{"compound": "AlCu5", "space_group": "P2/m", "method": "PBEsol", "average nearest-neighbor distance at the 12-coordinate Al site [Å]": 2.569}